DFT results

Formula	Symmetry	Method	Calculated min. direct gap (G0W0, incl. SOC) [eV]	Calculated minimum direct gap minus fundamental gap from G0W0 with spin-orbit coupling [eV]
Rb2PtSe2	Immm	G0W0@r2SCAN (with r2SCAN's spin-orbit coupling added)	2.91	0.51
LiScHf4Zr15O39	P1	G0W0@r2SCAN (with r2SCAN's spin-orbit coupling added)	2.70	0.00
InClF2	Cmcm	G0W0@r2SCAN (with r2SCAN's spin-orbit coupling added)	5.31	0.00
ZnAl2Se4	I-4	G0W0@r2SCAN (with r2SCAN's spin-orbit coupling added)	3.85	0.00
potassium cadmium telluride (K2Cd3Te4)	P-3m1	G0W0@r2SCAN (with r2SCAN's spin-orbit coupling added)	2.10	0.00
yttrium tungsten oxide (Y6WO12)	R-3	G0W0@r2SCAN (with r2SCAN's spin-orbit coupling added)	5.15	0.05
CaSbAsO6	P312	G0W0@r2SCAN (with r2SCAN's spin-orbit coupling added)	6.28	0.29
SrBeSbH	P3m1	G0W0@r2SCAN (with r2SCAN's spin-orbit coupling added)	2.96	0.80
ZnAl6As4Se4	F-43m	G0W0@r2SCAN (with r2SCAN's spin-orbit coupling added)	2.47	0.00
sodium zinc oxide (Na2ZnO2)	P21/c	G0W0@r2SCAN (with r2SCAN's spin-orbit coupling added)	3.98	0.00
LiC32O4N2H33	P1	G0W0@r2SCAN	4.43	0.00
zirconium titanium tin oxide (Zr3TiSn4O12)	P1	G0W0@r2SCAN (with r2SCAN's spin-orbit coupling added)	3.70	0.07
Bi2OF4	C2/c	G0W0@r2SCAN (with r2SCAN's spin-orbit coupling added)	5.81	0.08
rubidium potassium bismuth selenide (RbK2BiSe3)	P213	G0W0@r2SCAN (with r2SCAN's spin-orbit coupling added)	3.42	0.04
CdZnSi2As4	I-4	G0W0@r2SCAN (with r2SCAN's spin-orbit coupling added)	1.80	0.00
calcium hafnium zirconium oxide (Ca2HfZrO6)	R3	G0W0@r2SCAN (with r2SCAN's spin-orbit coupling added)	7.46	0.08
cesium sodium selenide (Cs3NaSe)	Pm-3m	G0W0@r2SCAN (with r2SCAN's spin-orbit coupling added)	1.32	0.20
ordered Sb2Se2.25S0.75	P-1	G0W0@r2SCAN (with r2SCAN's spin-orbit coupling added)	1.54	0.08
Be2GeSiN4	Pc	G0W0@r2SCAN (with r2SCAN's spin-orbit coupling added)	6.72	0.00
Al2SbP	I-42d	G0W0@r2SCAN (with r2SCAN's spin-orbit coupling added)	1.99	0.00
NaGaAlAsTe2	Pmm2	G0W0@r2SCAN (with r2SCAN's spin-orbit coupling added)	1.59	0.00
BaPbHf2O6	R3	G0W0@r2SCAN (with r2SCAN's spin-orbit coupling added)	5.07	0.03
ordered Mg0.4Cd0.6Se	I-4m2	G0W0@r2SCAN (with r2SCAN's spin-orbit coupling added)	2.58	0.00
ordered In0.5Ga0.5As	I-42d	G0W0@r2SCAN (with r2SCAN's spin-orbit coupling added)	0.64	0.00
RbSbO2	C2/c	G0W0@r2SCAN (with r2SCAN's spin-orbit coupling added)	4.16	0.00
BeAl2GeN4	I-4	G0W0@r2SCAN (with r2SCAN's spin-orbit coupling added)	5.16	0.00
As2Te2S	R-3m	G0W0@r2SCAN (with r2SCAN's spin-orbit coupling added)	0.78	0.04
Ca3GeSe2S2	Pmn21	G0W0@r2SCAN (with r2SCAN's spin-orbit coupling added)	1.40	0.02
Al5O6(AsO4)	Pmn21	G0W0@r2SCAN (with r2SCAN's spin-orbit coupling added)	7.42	0.00
potassium sodium bismuth selenide (KNaBi2Se4)	P2/m	G0W0@r2SCAN (with r2SCAN's spin-orbit coupling added)	1.59	0.22
Pb4SiS5	P1	G0W0@r2SCAN (with r2SCAN's spin-orbit coupling added)	1.50	0.29
thortveitite-type Sc2Ge2O7	C2/m	G0W0@r2SCAN (with r2SCAN's spin-orbit coupling added)	7.15	0.00